DFT results

LiWSbO₆ (P312)
functional: r2SCAN
net moment: 0.00 μB/atom

Ni₂Se₃ (R3̄)
functional: r2SCAN+rVV10
net moment: 0.06 μB/atom

tellurium (R3̄m)
functional: r2SCAN+D4
net moment: 0.00 μB/atom

Lu₃Mn₂Si₃ (Cmcm)
functional: r2SCAN
net moment: 0.00 μB/atom

NiSi2Sb (P3m1)
functional: r2SCAN+rVV10
net moment: 0.00 μB/atom

Mg₃VO₄ (P2/c)
functional: HSE06
net moment: 0.00 μB/atom

Ga₂TiO₅ (C2/c)
functional: r2SCAN
net moment: 0.00 μB/atom

germanium(IV) oxide (C2/m)
functional: HSE06
net moment: 0.00 μB/atom